{"compound": "rhombohedral intermetallic CoAg2Al2(11-20) surface", "space_group": "R3m, #160", "system": "7.0 Å thin film", "method": "EAM (force field)", "surface energy per unit area [J m-2]": 1.21}
{"compound": "rhombohedral platinum selenide PtSe2", "space_group": "R-3m, #166", "system": "2D form, N = 5 layers", "method": "HSE06", "ionization energy [eV]": 5.24}
{"compound": "tetragonal intermetallic Zr3In2Al", "space_group": "P4/mmm, #123", "system": "Sn_Al, 1 of 4 replaced", "method": "r2SCAN+SOC", "remark": "doubtful: it includes the strain energy of another functional's geometry", "energy of substitution [eV]": 0.02}
{"compound": "tetragonal calcium iron nickel silicide CaFeNiSi2(100) surface", "space_group": "I-4m2, #119", "system": "9.7 Å thin film", "method": "HSE06", "net spin moment [μB per atom]": 0.50}
{"compound": "Mg4Zr5", "space_group": "I4/mmm", "system": "neutral Zr-on-Mg antisite, 27-atom cell, Zr-rich", "method": "PBEsol", "energy of formation [eV]": 0.09}
{"compound": "orthorhombic intermetallic SrCaAg6", "space_group": "Pmm2, #25", "method": "PET-OMat-S (machine-learned potential)", "volume [Å3/atom]": 23.4}
{"compound": "orthorhombic intermetallic Ca5YAg3", "space_group": "Amm2, #38", "method": "PBEsol", "density of states within about 0.4 eV of the Fermi energy [states/eV per atom]": 0.905, "Ca2Ag–Y2Ag mixing energy (P-62m endmembers as reference) [meV atom⁻¹]": 40.18}
{"compound": "rhombohedral potassium nitride KN3(10-10) surface", "space_group": "R-3m, #166", "system": "10.7 Å thin film", "method": "LAK", "E_vac − E_CBM [eV]": 1.48}
{"compound": "BaCu2P2", "space_group": "Cmme", "system": "Te substituting for P (4-fold site), 1 in 12", "method": "HSE06", "remark": "doubtful: this method may have relaxed the cell to another structure than the given one", "density of states within about 0.4 eV of the Fermi energy [states/eV per atom]": 0.271}
{"compound": "orthorhombic Al5Sb3Se3", "space_group": "Pmm2, #25", "method": "r2SCAN", "unit-cell parameter a [Å]": 4.165, "lattice constant b [Å]": 12.47, "c-axis lattice parameter [Å]": 6.022}
{"compound": "Cu2ZnGeTe4", "space_group": "I-4", "system": "Br substituting for Te, 1 in 16", "method": "r2SCAN", "energy of substitution [eV]": 0.04}
{"compound": "2H-WTe2", "system": "Y_W, 1 of 8 replaced", "method": "HLE17", "maximum spin magnetic moment on a single atom [Bohr magnetons]": 0.333}